Simulation summary

At the dielectric-dependent PBE0 level, amorphous Si0.8Ga0.2O1.9/GaN (remark: a learned potential made the glass) shows a calculated insulator band gap of 8.220 eV.
According to r2SCAN+rVV10, triclinic HfZrO4(101)/cubic NiAl(110) (remark: an idealized interface; this method failed its lab check) has an inverse interface capacitance (electronic response only) of 0.4 m²/F and a clamped-ion EOT penalty of 0.1 Å.
At the r2SCAN+rVV10 level, the Bi(0001)/B-terminated ScB2(11−21) interface shows a work of separation of 0.98 J m⁻², a W_adh (upper limit 2 × metal surface energy) of 0.62 J m⁻², a wetting angle of 0 ° and an interfacial separation of 2.07 Å.
At the r2SCAN+rVV10 level, β-W(100)/tetragonal MgF2(110) shows a shortest interatomic distance across the interface of 2.21 Å and an interface dipole Δ of 0.21 eV.
According to DFT-HSE06, C49-TiSi2(010)/Si(001):C_Si, interface site (areal density 1.69 × 10¹⁴ cm⁻²) (remark: another sort of site lies lower; the contact is strongly strained; a lone dopant may differ; an idealized interface; the same calculation in r2SCAN failed its lab check) has a segregation energy relative to bulk silicon of -0.60 eV, an E_seg (bulk C49-TiSi2 → interface) of -0.71 eV and an energy of the impurity in bulk C49-TiSi2 with respect to bulk silicon of 0.11 eV.
According to r2SCAN+rVV10, tetragonal TiAl3(112)/orthorhombic MgB7(011) has a shortest interatomic distance across the interface of 2.18 Å and an interface dipole Δ of -0.62 eV.
At the DFT-HSE06 level, Sb in place of As at the interface of Pd(001) on GaAs(001) (1.56×10¹⁴ per cm²) (remark: a coarse k-mesh; an idealized interface; the same calculation in r2SCAN failed its lab check on Si and Ge) shows a change in n-type Schottky barrier height (doped − undoped) of 0.02 eV.
At the DFT-r2SCAN level, the BeAu/GaN(10-10) interface shows a specific interface energy γ_i of 0.54 J m⁻².
At the r2SCAN+rVV10 level, hexagonal TaB2(10-11)/cubic ScNiBi(110) shows a shortest interatomic distance across the interface of 2.06 Å and an interface dipole Δ of 0.71 eV.
According to r2SCAN+rVV10 with HSE06 band edges, the monoclinic PbTi3O7(001)/hexagonal WS2(0001) interface has a valence band step from WS2 to PbTi3O7 of -0.85 eV and a conduction band step from WS2 to PbTi3O7 of 0.93 eV.
According to r2SCAN+rVV10, P21/m HfTe3(001) on Fd-3m Ge(100) has a shortest interatomic distance across the interface of 2.69 Å and an interface dipole Δ of 0.25 eV.
According to r2SCAN+rVV10 with HSE06 band edges, the rhombohedral NaLuS2(0001)/rock-salt CdO(100) interface has a valence band step from CdO to NaLuS2 of 0.75 eV and a conduction band step from CdO to NaLuS2 of 3.11 eV.
At the r2SCAN+rVV10 level, CrB-type TaB(010)/cubic CdS(110) (remark: this method failed a lab check: work of separation) shows a work of separation of 2.43 J m⁻².
At the dielectric-dependent PBE0 level, amorphous TiO1.71N0.19/InGaAs2 (remark: a learned potential made the glass; this method failed its lab check) shows a calculated insulator band gap of 3.911 eV.
At the r2SCAN+rVV10 level, tetragonal ZrAl3(001)/rhombohedral MgAl2Se4(0001) shows a shortest interatomic distance across the interface of 3.09 Å and an interface dipole Δ of 0.50 eV.
According to r2SCAN+rVV10, the Ru(0001)/Mo-terminated Mo3Si(001) interface has an interfacial separation of 1.70 Å.